Simulation summary

| crystal | space group | system | functional | remark | charge-state -1 relaxation volume, Fermi level pinned to the valence band edge [Å^3] | ΔV_rel (q = -1, E_F = E_C) [Å^3] |
|---|---|---|---|---|---|---|
| MgO | Fm-3m, no. 225 | (V_Mg + Sc_Mg) complex, in the lowest form on its migration path | DFT (PBEsol) | not checked against measurements | 4.6 | -5.1 |